Simulation summary

Q: What does PBE0-D3(BJ)//ωB97X-D3(BJ) give for the gas-phase dissociative electron attachment e⁻ + GaMe2(OiPr) → GaMe(OiPr) + CH3⁻ (remark: not checked against measurements)?
A: The thermochemical threshold energy at 0 K is 3.16 eV.

Task: estimate the ωB97M-V//ωB97X-D3(BJ) result for the gas-phase ion-pair formation e⁻ + TeHPh → TePh⁺ + H⁻ + e⁻ (remark: not checked against measurements).
Answer: thermochemical threshold energy at 0 K 9.81 eV

Q: What does B2GP-PLYP-D3(BJ)//ωB97X-D3(BJ) give for the gas-phase dissociative ionization e⁻ + MoCl5(NH2) → MoCl4(NH2) + Cl⁺ + 2 e⁻ (remark: not checked against measurements)?
A: The thermochemical threshold energy at 0 K is 14.34 eV.

Task: estimate the r²SCAN-D4//ωB97X-D3(BJ) result for the gas-phase DI channel e⁻ + VO₂Cl → 2e⁻ + VOCl⁺ + O (remark: not checked against measurements; an electronic state is unsure).
Answer: thermochemical threshold energy at 0 K 14.43 eV

Task: estimate the PBE0-D3(BJ)//ωB97X-D3(BJ) result for the gas-phase ion-pair formation e⁻ + InCpCl2 → InCpCl⁺ (rearranged) + Cl⁻ + e⁻ (remark: not checked against measurements).
Answer: thermochemical threshold energy at 0 K 6.90 eV

Q: What does ωB97M-V//ωB97X-D3(BJ) give for the reaction Mo(C₂H₄)(CO)₅(g) + e⁻ → Mo(C₂H₄)(CO)₄⁻(g) + CO(g) (remark: not checked against measurements)?
A: The thermochemical threshold energy at 0 K is -0.06 eV.

Q: What does ωB97M-V//ωB97X-D3(BJ) give for the reaction Mg(O₂CH)(g) + e⁻ → Mg(g) + O₂CH⁺(g, rearranged) + 2e⁻ (remark: not checked against measurements)?
A: The thermochemical threshold energy at 0 K is 10.97 eV.

Task: estimate the ωB97M-V//ωB97X-D3(BJ) result for the gas-phase dissociative ionization e⁻ + MoCl3(NEt2) → MoCl2(NEt2) + Cl⁺ + 2 e⁻ (remark: not checked against measurements).
Answer: thermochemical threshold energy at 0 K 16.35 eV

Task: estimate the B2GP-PLYP-D3(BJ)//ωB97X-D3(BJ) result for the gas-phase dissociative electron attachment e⁻ + In(allyl)Me2 → In(allyl)Me⁻ + CH3 (remark: not checked against measurements; a structure keeps a stray imaginary mode).
Answer: thermochemical threshold energy at 0 K 0.95 eV

Q: What does r²SCAN-D4//ωB97X-D3(BJ) give for the gas-phase dissociative ionization e⁻ + 1-C4H8 → allyl⁺ + CH3 + 2 e⁻ (parent molecule: 1-butene, allyl: allyl radical)?
A: The thermochemical threshold energy at 0 K is 11.04 eV.

Task: estimate the CCSD(T)//ωB97X-D3(BJ) result for the reaction MoF₂Cl₂(g) + e⁻ → MoFCl₂⁻(g) + F(g) (remark: not checked against measurements).
Answer: thermochemical threshold energy at 0 K 2.40 eV

Task: estimate the PBE0-D3(BJ)//ωB97X-D3(BJ) result for the gas-phase DI channel e⁻ + WOBr₃ → 2e⁻ + WOBr₂⁺ + Br (remark: not checked against measurements).
Answer: thermochemical threshold energy at 0 K 11.70 eV

Task: estimate the ωB97M-V//ωB97X-D3(BJ) result for the gas-phase dissociative ionization e⁻ + LaCl2(OiPr) → LaCl(OiPr) + Cl⁺ + 2 e⁻ (remark: not checked against measurements).
Answer: thermochemical threshold energy at 0 K 18.37 eV

Q: What does ωB97M-V//ωB97X-D3(BJ) give for ion-pair production in the gas phase (e + C₃H₆ → CH₃CCH₂⁺ + H⁻ + e) (parent molecule: propene) (remark: not checked against measurements)?
A: The thermochemical threshold energy at 0 K is 11.14 eV.

Task: estimate the ωB97M-V//ωB97X-D3(BJ) result for the gas-phase dissociative electron attachment e⁻ + ZnEt2(NHMe2) → ZnEt(NHMe2)⁻ (as loosely held pieces) + C2H5 (remark: not checked against measurements).
Answer: thermochemical threshold energy at 0 K 2.24 eV

Task: estimate the r²SCAN-D4//ωB97X-D3(BJ) result for the gas-phase ion-pair formation e⁻ + Mo(PhEt) → Mo⁻ + PhEt⁺ + e⁻ (PhEt: ethylbenzene) (remark: not checked against measurements).
Answer: thermochemical threshold energy at 0 K 8.85 eV

Q: What does CCSD(T)//ωB97X-D3(BJ) give for ion-pair production in the gas phase (e + SOCl → SO⁺ + Cl⁻ + e) (remark: not checked against measurements)?
A: The thermochemical threshold energy at 0 K is 8.99 eV.

Task: estimate the PBE0-D3(BJ)//ωB97X-D3(BJ) result for the gas-phase ion-pair formation e⁻ + MoMeF3 → MoMeF2⁺ + F⁻ + e⁻ (remark: not checked against measurements).
Answer: thermochemical threshold energy at 0 K 10.22 eV

Q: What does r²SCAN-D4//ωB97X-D3(BJ) give for the reaction InOI(g) + e⁻ → InI⁻(g) + O(g) (remark: not checked against measurements)?
A: The thermochemical threshold energy at 0 K is 1.76 eV.

Task: estimate the CCSD(T)//ωB97X-D3(BJ) result for Ge⁻ formation from gaseous Ge(SH) by electron attachment with loss of neutral SH (remark: not checked against measurements).
Answer: thermochemical threshold energy at 0 K 1.99 eV

Task: estimate the B2GP-PLYP-D3(BJ)//ωB97X-D3(BJ) result for the gas-phase dissociative electron attachment e⁻ + SbH2(SMe) → SbH2 + SMe⁻ (remark: not checked against measurements).
Answer: thermochemical threshold energy at 0 K 0.62 eV

Q: What does CCSD(T)//ωB97X-D3(BJ) give for the gas-phase ion-pair formation e⁻ + TaMeCl3 → TaMeCl2⁺ + Cl⁻ + e⁻ (remark: not checked against measurements)?
A: The thermochemical threshold energy at 0 K is 8.22 eV.

Q: What does PBE0-D3(BJ)//ωB97X-D3(BJ) give for the Ni(CO)⁺ + PH₃ + 2e⁻ channel in electron ionization of gas-phase Ni(CO)(PH₃) (remark: not checked against measurements; the double hybrid and the other functionals disagree)?
A: The thermochemical threshold energy at 0 K is 8.88 eV.

Q: What does CCSD(T)//ωB97X-D3(BJ) give for the gas-phase dissociative electron attachment e⁻ + MoMe2 → MoMe + CH3⁻ (remark: not checked against measurements)?
A: The thermochemical threshold energy at 0 K is 2.25 eV.

Task: estimate the PBE0-D3(BJ)//ωB97X-D3(BJ) result for dissociative attachment of an electron to an isolated Li(OAc) molecule yielding OAc⁻ and atomic Li (remark: not checked against measurements).
Answer: thermochemical threshold energy at 0 K 1.87 eV

Q: What does ωB97M-V//ωB97X-D3(BJ) give for the reaction SeF₆(g) + e⁻ → SeF₅⁻(g) + F(g) (remark: not checked against measurements; unsure, as CCSD(T) disagrees)?
A: The thermochemical threshold energy at 0 K is -1.58 eV.

Q: What does r²SCAN-D4//ωB97X-D3(BJ) give for ion-pair dissociation of gaseous CoO into Co⁺ and O⁻ by electron impact (remark: not checked against measurements)?
A: The thermochemical threshold energy at 0 K is 10.99 eV.

Task: estimate the r²SCAN-D4//ωB97X-D3(BJ) result for the gas-phase dissociative ionization e⁻ + Fe(CO)3(NMe3) → Fe(CO)2(NMe3) + CO⁺ + 2 e⁻ (remark: not checked against measurements).
Answer: thermochemical threshold energy at 0 K 15.69 eV

Q: What does ωB97M-V//ωB97X-D3(BJ) give for ion-pair production in the gas phase (e + BCl₃ → BCl₂⁺ + Cl⁻ + e) (remark: not checked against measurements)?
A: The thermochemical threshold energy at 0 K is 8.78 eV.

Task: estimate the ωB97M-V//ωB97X-D3(BJ) result for the gas-phase dissociative electron attachment e⁻ + Se(OEt) → Se⁻ + OEt (remark: not checked against measurements; a structure keeps a stray imaginary mode).
Answer: thermochemical threshold energy at 0 K 0.35 eV

Task: estimate the B2GP-PLYP-D3(BJ)//ωB97X-D3(BJ) result for the gas-phase dissociative ionization e⁻ + BCl3(py) → BCl2(py) + Cl⁺ + 2 e⁻ (py: pyridine) (remark: not checked against measurements).
Answer: thermochemical threshold energy at 0 K 16.67 eV

Task: estimate the ωB97M-V//ωB97X-D3(BJ) result for the gas-phase dissociative electron attachment e⁻ + MgH(NMe2) → MgH + NMe2⁻ (remark: not checked against measurements).
Answer: thermochemical threshold energy at 0 K 2.49 eV